DFT results

SrGaF₅ (Immm) by PET-MAD-S 1.6 (machine-learned potential) -> formation energy -3.48 eV per atom
Cu₂MnAlO₄ (P-3m1) by MS-PBEl (remark: doubtful: it includes the strain energy of another functional's geometry) -> formation energy -1.60 eV per atom
TlZnI₃ (C2/m) by vdW-DF (remark: doubtful: it includes the strain energy of another functional's geometry) -> formation energy -0.96 eV per atom
Cs₄SnPb₃Br₁₂ (I4/m) by TM (remark: doubtful: it includes the strain energy of another functional's geometry) -> formation energy -1.46 eV per atom
MgLi2SnSe4 (I-4) by DFT-r2SCAN -> formation energy -1.10 eV per atom
Mo₂CAs (Pmm2) by DFT-PBEsol -> formation energy -0.02 eV per atom
B2 VRu by DFT (LDA) -> formation energy -0.22 eV per atom
HfNiGe (P-62m) by MS-PBEl (remark: doubtful: it includes the strain energy of another functional's geometry) -> formation energy -0.74 eV per atom
AgCd2GaSe4 (Pm) by optB88-vdW (remark: doubtful: it includes the strain energy of another functional's geometry) -> formation energy -0.44 eV per atom
K₂HgSiTe₄ (P4₂/mcm), P-42m order with 0% unlike pairs by DFT-r2SCAN -> formation energy -0.58 eV per atom
Cr₂WCo₅ (Cmmm) by DFT-PBEsol -> formation energy 0.05 eV per atom
WCo₂Zn (P4/mmm) by r2SCAN-L -> formation energy 0.04 eV per atom